Simulation summary

r2SCAN run on V3Ni4As4 in Pm finished: states at the Fermi level = 0.45 per eV per atom
r2SCAN run on YNiBN in P4/nmm, no. 129 finished: nearest neighbours (B–N) = 1.46 Å, nearest neighbours (Ni–B) = 2.12 Å, nearest neighbours (Y–N) = 2.36 Å
r2SCAN run on Sr2NiPt3Al4 in P-4m2 finished: electrons per atom (filled shells, Ni 3d) = 9.0, band centre from the Fermi level (filled shells, Ni 3d) = -1.77 eV, electrons per atom (filled shells, Pt 5d) = 9.2, band centre from the Fermi level (filled shells, Pt 5d) = -3.86 eV, electrons per atom (filled shells, Al 3p) = 2.3, band centre from the Fermi level (filled shells, Al 3p) = -3.22 eV
r2SCAN run on Pd3Bi2P in Cmcm finished: permittivity at 633 nm (ε1) = -4.0, permittivity at 633 nm (ε2) = 24
r2SCAN run on Mg2ScPN4 in Pmn21, no. 31 finished: mean electron effective mass = 1.50 m_e
r²SCAN+rVV10 run on Na3Sr3Sb2As in P-62m, no. 189 finished: energy above hull = 9 meV/atom, cohesive energy = 3.02 eV/atom, density = 4.00 g/cm³, formation energy with spin-orbit coupling = -1.036 eV/atom
r²SCAN+U run on Co2Mn(PO4)2 in P21/c, no. 14 finished: net magnetic moment = 0.00 μB/atom
r2SCAN run on Y2CrMnSi2C in Cm, no. 8 finished: bulk modulus = 105 GPa
HSE06 run on CoIn2Te4 in I-42m finished: calculated band gap = 1.49 eV
r2SCAN run on CeCu2Si2 in I4/mmm, no. 139 finished: nearest neighbours (Cu–Si) = 2.40 Å, nearest neighbours (Ce–Si) = 3.12 Å
HSE06 run on RbMgScSe3 in P21/m, no. 11 finished: calculated band gap = 2.76 eV
r²SCAN+rVV10 shifted to the HSE06 gap run on KPuI6 in R-3, no. 148 finished: calculated onset above band gap = 0.08 eV, onset of direct absorption at 10 per μm = 0.79 eV, direct absorption at 589 nm = 12 per μm, efficiency of an ideal solar cell 0.5 μm thick by direct absorption = 15.8 %
r²SCAN+rVV10 run on SrAl in R-3m, no. 166 finished: interband ε2 (3 eV) = 4.8, interband ε2 (5 eV) = 3.8
r²SCAN shifted to the HSE06 gap run on Ba2CaCu2CdO6 in P4/mmm, no. 123 finished: calculated onset above band gap = 0.55 eV, onset of direct absorption at 10 per μm = 2.30 eV, direct absorption at 589 nm = 1.8 per μm, efficiency of an ideal solar cell 0.5 μm thick by direct absorption = 15.4 %
r2SCAN run on VNi2Pt2 in C2/m finished: width of hyperbolic range = 0.00 eV, mean interband ε2 from 800 to 2500 nm = 60
r2SCAN run on BiNbNiSe3 in P21/m, no. 11 finished: mean Bader charge (Bi) = 0.40 e, mean Bader charge (Ni) = 0.18 e, mean Bader charge (Nb) = 1.61 e, mean Bader charge (Se) = -0.73 e